ordered Ge0.2Si0.8 (Imma) by PET-OMAD-S (machine-learned potential) (remark: without LO-TO splitting) -> highest Γ-point phonon frequency 496 cm⁻¹